{"compound": "intermediate 1 for oxidative attack of Br2 on the Cd-S bond of Cd(OH)(H2O)2-SH (CdS model cluster) in aqueous solution", "system": "3 further explicit waters, etchant at 1 mol/L, multistep oxidation; at this point: with the bond whole and no new group other than water on the metal", "method": "ωB97M-V/SMD//B3LYP-D4", "Wiberg index of the scissile Cd–S bond to the leaving group": 0.15, "intrinsic atomic orbital partial charge on the central cadmium atom [e]": 1.54, "intrinsic atomic orbital (IAO) charge of the departing sulfur [e]": -0.23}